Task: estimate the DFT (PBEsol) result for MnZnS2 in Cm (+0.75% biaxial strain parallel to (010)).
Answer: lattice parameter along the a axis 6.536 angstrom, b-axis lattice constant 3.787 angstrom, lattice parameter c 6.720 angstrom, crystallographic density Dx 3.890 g/cm3, average nearest-neighbor distance 2.314 angstrom and shortest Mn–neighbor distance in the first coordination shell 2.304 angstrom